First-principles data

- m-hafnium oxide, Ti atom occupying a Hf lattice site (TiHf): HSE06 hybrid DFT total magnetic moment in charge state +1 1 μB, total magnetic moment in charge state 0 0 μB, total magnetic moment in charge state -1 1 μB, total magnetic moment in charge state -2 2 μB
- β-Ga2O3 in C2/m, Zn on Ga's site next to interstitial Li: HSE06 hybrid DFT total magnetic moment in charge state +2 2 μB, total magnetic moment in charge state +1 1 μB, total magnetic moment in charge state 0 0 μB